First-principles data

| formula | case | theory | remark | log10(k_f/s⁻¹) at 100 °C starting from the adsorbed pre-reaction complex | log10(k_f/s⁻¹) at 200 °C starting from the adsorbed pre-reaction complex | log10(k_f/s⁻¹) at 300 °C starting from the adsorbed pre-reaction complex | log10(k_f/s⁻¹) at 400 °C starting from the adsorbed pre-reaction complex |
|---|---|---|---|---|---|---|---|
| SiO₂(101) (α-cristobalite, 4.9 single silanols/nm²) | reaction Y-O-H* + SiH(NMe2)3 → Y-O-SiH(NMe2)2* + HNMe2 (next cycle's ligand exchange; following O-H* + YCp3 → O-Y(C5H5)2* + CpH and then O-Y(C5H5)2* + H2O → O-Y(C5H5)(OH)* + CpH and then O-Y(C5H5)(OH)* + H2O → O-Y(OH)2* + CpH; the grafted Y is bonded to three O and one OH of the surface), 1.63 nm² cell | transition-state theory on rev-vdW-DF2//r2SCAN+rVV10 | r2SCAN+rVV10 missed its lab check on barriers; a barrierless path may exist; a higher saddle may lie on the way; a surface group had already gained or lost an atom, unlike in the equation; the reference surface relaxed to a lower form; the starting fragment isn't quite the equation's | -3.0 | 0.0 | 2.0 | 3.3 |